Simulation summary

When an O atom (bonded to 1 In, 1 Ga and 1 Zn; 3.07 Å from the defect) at an O vacancy holding two H (charge +2; as one H on metal and a hydroxyl; the missing O was bonded to 3 In and 1 Zn; nearest metals Zn at 1.9 Å, In at 2.0 Å, In at 2.3 Å, In at 2.9 Å and Zn at 3.7 Å) in amorphous 1:1:2 indium-gallium-zinc oxide is calculated with r²SCAN (remark: not checked against measurements; a learned potential made the glass; without the cell's charged background, about 0.2 eV higher per unit of positive charge; with the core hole its sign may differ), the O 1s binding energy shift without final-state effects, relative to the O average in the defect-free film is -0.05 eV and the initial-state O 1s core-level shift (CLS) from the same atom's binding energy in the pristine structure is 0.11 eV.
We ran r²SCAN on an O atom (bonded to 2 In and 1 Ga; to 1 In, 1 Ga and 1 Zn without the defect; 3.49 Å from the defect) at interstitial H (charge +1; as a hydroxyl; nearest metals Ga at 2.5 Å, Ga at 2.7 Å, In at 2.8 Å, Ga at 3.3 Å and Ga at 3.9 Å) in InGaZnO₄ in a low-density amorphous state at 4.75 g/cm³ (remark: not checked against measurements; a learned potential made the glass; includes a lasting rearrangement of the glass; without the cell's charged background, about 0.2 eV higher per unit of positive charge; with the core hole its sign may differ) and found that its O 1s binding energy shift without final-state effects, relative to the O average in the defect-free film is -0.04 eV and its initial-state O 1s core-level shift (CLS) from the same atom's binding energy in the pristine structure is -0.04 eV.